Simulation summary

1. orthorhombic K3Pt2O4 [Cmcm, #63], (111) surface, K-terminated, with O beneath: DFT-r2SCAN work function Φ 3.47 eV
2. orthorhombic Sr2SnS4 [Ama2, #40], neutral vacancy on the tin sublattice (V_{Sn}), Sn-rich regime: r2SCAN+rVV10 (remark: ends as S on Sn's site beside a vacancy of S) formation energy 3.53 eV